Computed values

Cu2InGaTe4 (space group Fmm2)
functional: GGA-PBEsol
volume: 28 Å³ per atom